DFT results

## IrSrO4 [C2/c]
MACE-MPA-0 (machine-learned potential) results
remark: without LO-TO splitting
highest optical phonon frequency at Γ: 687 cm^-1

## GaAuNi2 [Pmma]
MACE-MPA-0 (machine-learned potential) results
remark: without LO-TO splitting
highest optical phonon frequency at Γ: 217 cm^-1

## Mg2PdBi [P4/mmm]
PET-OMat-S (machine-learned potential) results
remark: doubtful: it relaxed to a cell whose proportions differ from the given one's by over 8%; without LO-TO splitting
highest optical phonon frequency at Γ: 252 cm^-1

## Ba2SH2 [P-3m1]
DFT-PBEsol results
remark: without LO-TO splitting
highest optical phonon frequency at Γ: 741 cm^-1

## Y5GeTe4 [I4/m]
PET-OMAD-S (machine-learned potential) results
remark: without LO-TO splitting
highest optical phonon frequency at Γ: 210 cm^-1

## IrZr2P [P21/m]
DFT-PBEsol results
remark: without LO-TO splitting
highest optical phonon frequency at Γ: 306 cm^-1

## Pt2ZnGa2 [P4/mbm]
DFT-PBEsol results
remark: without LO-TO splitting
highest optical phonon frequency at Γ: 239 cm^-1

## Ru2V5 [C2/m]
DFT-PBEsol results
remark: without LO-TO splitting
highest optical phonon frequency at Γ: 342 cm^-1

## CuCo5Ti6 [Immm]
MACE-MPA-0 (machine-learned potential) results
remark: without LO-TO splitting
highest optical phonon frequency at Γ: 290 cm^-1

## MnCuCs2Cl6 [I4/mmm]
SevenNet-0 (machine-learned potential) results
remark: without LO-TO splitting
highest optical phonon frequency at Γ: 323 cm^-1

## AgMgCl3 [P-31m]
PET-OMat-S (machine-learned potential) results
remark: without LO-TO splitting
highest optical phonon frequency at Γ: 291 cm^-1

## WNb11 [Immm]
PET-OMat-S (machine-learned potential) results
remark: without LO-TO splitting
highest optical phonon frequency at Γ: 199 cm^-1

## CoFe5Mn2 [I4mm]
DFT-PBEsol results
remark: without LO-TO splitting
highest optical phonon frequency at Γ: 312 cm^-1

## HgAg2Br4 [I-42m]
DFT-PBEsol results
remark: without LO-TO splitting
highest optical phonon frequency at Γ: 153 cm^-1

## Mg5Pt6Al [Immm]
SevenNet-0 (machine-learned potential) results
remark: without LO-TO splitting
highest optical phonon frequency at Γ: 311 cm^-1

## Ag2SnSe3 [Fdd2]
MACE-MPA-0 (machine-learned potential) results
remark: without LO-TO splitting
highest optical phonon frequency at Γ: 212 cm^-1

## InNiO3 [Pnma]
DFT-PBEsol results
remark: doubtful; without LO-TO splitting
highest optical phonon frequency at Γ: 597 cm^-1

## RuTa8 [I4/mmm]
DFT-PBEsol results
remark: without LO-TO splitting
highest optical phonon frequency at Γ: 181 cm^-1

## MnYSiN [P4/nmm]
MACE-MPA-0 (machine-learned potential) results
remark: without LO-TO splitting
highest optical phonon frequency at Γ: 762 cm^-1

## NiBaSb [P213]
MACE-MPA-0 (machine-learned potential) results
remark: without LO-TO splitting
highest optical phonon frequency at Γ: 201 cm^-1

## Ni2PdCo2 [R-3m]
PET-OMat-S (machine-learned potential) results
remark: without LO-TO splitting
highest optical phonon frequency at Γ: 271 cm^-1

## VNi6Ge6 [P6/mmm]
DFT-PBEsol results
remark: without LO-TO splitting
highest optical phonon frequency at Γ: 372 cm^-1

## PtW4Ta5 [P4/mmm]
MACE-MPA-0 (machine-learned potential) results
remark: without LO-TO splitting
highest optical phonon frequency at Γ: 175 cm^-1

## Ga2MoNb2 [P4/mbm]
SevenNet-0 (machine-learned potential) results
remark: without LO-TO splitting
highest optical phonon frequency at Γ: 259 cm^-1